Formula, Case, Theory, Remark, Mean static electronic polarizability [Å³]
gaseous GaMe(vinyl), name: methyl(vinyl)gallium, ωB97M-V without VV10//ωB97X-D3(BJ), not checked against measurements, 11.4
gaseous ZrCl(OMe), name: chloro(methoxo)zirconium, ωB97M-V without VV10//ωB97X-D3(BJ), not checked against measurements; a ground state's spin is unsure, 15.9
gaseous SiCl3(NHtBu), name: (tert-butylamino)trichlorosilane, ωB97M-V without VV10//ωB97X-D3(BJ), not checked against measurements, 18.0
gaseous Rh(hfac)(CO)2, name: dicarbonyl(hexafluoroacetylacetonato)rhodium, ωB97M-V without VV10//ωB97X-D3(BJ), not checked against measurements, 20.4
gaseous TiCp2Me2, name: bis(cyclopentadienyl)dimethyltitanium, ωB97M-V without VV10//ωB97X-D3(BJ), not checked against measurements, 24.5
gaseous GeH3(SMe), name: (methanethiolato)germane, ωB97M-V without VV10//ωB97X-D3(BJ), not checked against measurements, 10.1
gaseous HfF4(thf), name: tetrafluoro(tetrahydrofuran)hafnium, ωB97M-V without VV10//ωB97X-D3(BJ), not checked against measurements, 12.6
gaseous InF2Br, name: bromodifluoroindium, ωB97M-V without VV10//ωB97X-D3(BJ), not checked against measurements, 7.88
gaseous SiMe, name: methylsilicon, ωB97M-V without VV10//ωB97X-D3(BJ), not checked against measurements, 7.80
gaseous ZrCl3(NH2), name: amidotrichlorozirconium, ωB97M-V without VV10//ωB97X-D3(BJ), not checked against measurements, 13.7
gaseous GeClBr3, name: tribromochlorogermane, ωB97M-V without VV10//ωB97X-D3(BJ), not checked against measurements, 16.1
gaseous BMeI, name: iodo(methyl)boron, ωB97M-V without VV10//ωB97X-D3(BJ), not checked against measurements, 9.88
gaseous SnFCl, name: chlorofluorotin, ωB97M-V without VV10//ωB97X-D3(BJ), not checked against measurements, 7.99
gaseous SiCl3(NH2), name: aminotrichlorosilane, ωB97M-V without VV10//ωB97X-D3(BJ), not checked against measurements, 10.8
gaseous ZnCl(OEt), name: chloro(ethoxo)zinc, ωB97M-V without VV10//ωB97X-D3(BJ), not checked against measurements, 9.86
gaseous YCl2Br, name: bromodichloroyttrium, ωB97M-V without VV10//ωB97X-D3(BJ), not checked against measurements, 12.9
gaseous Hf(NH2)2(NMe2)2, name: diamidobis(dimethylamido)hafnium, ωB97M-V without VV10//ωB97X-D3(BJ), not checked against measurements, 19.6
gaseous MoCl(NMe2), name: chloro(dimethylamido)molybdenum, ωB97M-V without VV10//ωB97X-D3(BJ), not checked against measurements, 15.0
gaseous Ru(CO)(CNMe), name: carbonyl(methyl isocyanide)ruthenium, ωB97M-V without VV10//ωB97X-D3(BJ), not checked against measurements; a ground state's spin is unsure, 14.6
gaseous InClI, name: chloroiodoindium, ωB97M-V without VV10//ωB97X-D3(BJ), not checked against measurements, 14.1
gaseous CClBr2, name: dibromochloromethyl radical, ωB97M-V without VV10//ωB97X-D3(BJ), not checked against measurements, 10.6
gaseous AlCl2(OtBu), name: (tert-butoxo)dichloroaluminium, ωB97M-V without VV10//ωB97X-D3(BJ), not checked against measurements, 15.3
gaseous AsEt, name: ethylarsenic, ωB97M-V without VV10//ωB97X-D3(BJ), not checked against measurements, 8.78
gaseous Ir(NMe2)3, name: tris(dimethylamido)iridium, ωB97M-V without VV10//ωB97X-D3(BJ), not checked against measurements, 23.4